Calculated properties

r²SCAN predicts that P at the Si position (site 8 of 9) in Sn6GeSi9 (Cm) (substituted fraction x = 1/27) has a ΔE_sub of 0.42 eV. PBEsol gives the (11-20) face of InGa3N2As2 (P3m1) (slab thickness = 5.4 Å) (remark: doubtful: the cells may differ in a second way, such as a distortion that only some of them made, so their differences needn't come from the stated change) a surface energy σ of 0.27 J/m². PBEsol gives Hf4NbZn5 (P4/mmm) (remark: doubtful: the cell is unstable against strain in DFT) an elastic modulus C11 of 108.1 GPa, an elastic modulus C12 of 167.1 GPa, an elastic modulus C13 of 118.5 GPa, an elastic modulus C33 of 161.7 GPa and an elastic modulus C44 of 78.11 GPa. PBEsol gives Ni substituting for Cu (8-fold site) in Ag5Cu4 (I4/mmm) (6.25% Ni) a density of states N(E) averaged over approximately E_F ± 0.4 eV of 0.330 states/eV per atom. LAK gives Sr substituting for K in KReO4 (C2/c) (1 in 4) a total spin magnetic moment of the cell of 1 Bohr magnetons and a max. atomic spin moment m_s of 0.360 Bohr magnetons. optB88-vdW predicts that Pb at the Au position in TiAu4 (C2/m) (substituted fraction x = 1/24) (remark: doubtful: it includes the strain energy of another functional's geometry) has a ΔE_sub of 1.80 eV. rev-vdW-DF2 gives MgPt2In (I4/mmm) a density of states N(E) averaged over approximately E_F ± 0.4 eV of 0.300 states/eV per atom. PBEsol gives Hf2ZrSnO8 (P-42m) (remark: doubtful) a hole effective mass m_h* harmonically averaged over directions of 1.680 m_0. r²SCAN gives Cd4Zn2SeTe5 (P1) an a of 4.459 Å, a b-axis lattice constant of 7.363 Å and a unit-cell parameter c of 11.84 Å. SCAN+rVV10 predicts that the (010) surface of Sr2SiO4 (P21/m) (14.2 Å film) has an ionization energy of 5.78 eV. r²SCAN predicts that a neutral Al-on-As antisite defect (site 5 of 7) in InGa4Al2As7 (R3m) (42-atom supercell) has an average outward movement of the atoms coordinating the defect site of 0.029 Å and a maximum host-atom displacement of 0.064 Å. r²SCAN predicts that the (100) face of Ca2BeN2 (I4/mmm) (slab thickness = 5.3 Å) has a surface energy σ of 1.72 J/m². TASK predicts that SnIrPtO6 (Cm) has a max. atomic spin moment m_s of 0.674 Bohr magnetons. PBEsol predicts that Mg3Cu8In (Cm) has a density of states N(E) averaged over approximately E_F ± 0.4 eV of 0.394 states/eV per atom. r2SCAN+rVV10 gives Hf4CuGaC2 (P-6m2) a density of states N(E) averaged over approximately E_F ± 0.4 eV of 0.450 states/eV per atom. r²SCAN gives the (010) surface of Pd5Ni4 (Immm) (8.0 Å film) a density of states N(E) averaged over approximately E_F ± 0.2 eV of 0.709 states/eV per atom, a DOS spin polarization near E_F of -63.79 % and a max. atomic spin moment m_s of 1.177 Bohr magnetons.